DFT results

Calculations on TaIrCo4 (space group F-43m, no. 216) ((001) plane strained biaxially by +1.5%, remaining dimensions unchanged) with HSE yield a magnetic moment per atom of 1.3 μ_B/atom.

With mTASK, we obtain for RbFeGaF6 (space group P312, no. 149) ([0001], [1-100] shear strain component = +2.4%) a magnetic moment per atom of 0.4 μ_B/atom.

Calculations on cobalt metastannate (space group R-3, no. 148) (under uniaxial strain of -3% in the [0001] direction) with LDA yield a magnetic moment per atom of 0.6 μ_B/atom.

With HSE, we obtain for TiVCr2N4 (space group Pmmm) (at 2 GPa) (remark: doubtful) a magnetic moment per atom of 0.5 μ_B/atom.

Calculations on NiTa2O6 (space group Cmmm) with GGA-PBEsol (remark: not the ground state) yield a magnetic moment per atom of 0.2 μ_B/atom.

With GGA-PBEsol, we obtain for TiCu2Pt (space group P4/mmm) a magnetic moment per atom of 0.1 μ_B/atom.

With HSE, we obtain for Hf2TiO5 (space group Cmc2_1, no. 36) (at p = 4 GPa) a magnetic moment per atom of 0.2 μ_B/atom.

With GGA-PBEsol, we obtain for CaMn2P2 (space group I4/mmm, no. 139) (under biaxial strain of +1% in the (001) plane) a magnetic moment per atom of 0.4 μ_B/atom.

With r2SCAN+rVV10, we obtain for Pt3Co3Al2 (space group Pmmm) a magnetic moment per atom of 0.6 μ_B/atom.

Calculations on Co3Si2 (space group R-3m, no. 166) (cell parameters taken from Co3Ge2) with r²SCAN yield a magnetic moment per atom of 0.3 μ_B/atom.

Calculations on FeGa (space group Pm-3m, no. 221) (cell parameters taken from AgGa) with GAM yield a magnetic moment per atom of 1.5 μ_B/atom.

With HISS, we obtain for MgNi2O3 (space group Cmmm, no. 65) (cell parameters taken from MgCu2O3) (remark: doubtful: the run may have ended in a false, metastable or unconverged electronic or spin state) a magnetic moment per atom of 0.0 μ_B/atom.

With LDA, we obtain for MnRhAsO (space group Pmmn) (spins up-down-up-down) a magnetic moment per atom of 0.0 μ_B/atom.

With MS1, we obtain for CaNi3SiGe3O12 (space group R-3, no. 148) a magnetic moment per atom of 0.0 μ_B/atom.

Calculations on MnFe11Ir4 (space group Pm-3m, no. 221) ((001) plane strained biaxially by +1.6%, remaining dimensions unchanged) with OFR2 yield a magnetic moment per atom of 2.3 μ_B/atom.

Calculations on ScTi2MnO6 (space group R3) with MS0 yield a magnetic moment per atom of 0.6 μ_B/atom.

With HSE, we obtain for ZrMnO4 (space group P2_1/c, no. 14) (at p = 6 GPa) a magnetic moment per atom of 0.0 μ_B/atom.

Calculations on rutile-type nickel(II) fluoride with PBEsol+SOC yield a magnetic moment per atom of 0.0 μ_B/atom.

Calculations on Cr3NbHf2N6 (space group P3m1, no. 156) with HSEsol yield a magnetic moment per atom of 0.6 μ_B/atom.

With HSE, we obtain for Mn2Fe2PtNi3 (space group C2/m, no. 12) a magnetic moment per atom of 0.1 μ_B/atom.

Calculations on TiVO4 (space group Pmn21) (on the lattice of VWO4) with TM yield a magnetic moment per atom of 0.2 μ_B/atom.

With GGA-PBEsol, we obtain for TiLiAu (space group I4mm, no. 107) (remark: not the ground state) a magnetic moment per atom of 0.2 μ_B/atom.

Calculations on Fe5RhPt2 (space group P3m1, no. 156) with TM yield a magnetic moment per atom of 1.9 μ_B/atom.

With LDA, we obtain for UPd2Si2 (space group I4/mmm, no. 139) a magnetic moment per atom of 0.0 μ_B/atom.